Simulation summary

AM05 predicts that monoclinic NiWSe4 (#13) (remark: doubtful: it includes the strain energy of another functional's geometry) has a formation energy of -0.18 eV/atom.
PBEsol gives Si7Ge9 (P3m1) a formation energy of 0.03 eV/atom.
PBEsol gives Ti2Si5C7 (R3m) a formation energy of -0.16 eV/atom.
r2SCAN predicts that ThSF2 (Pmmn) has a formation energy of -3.68 eV/atom.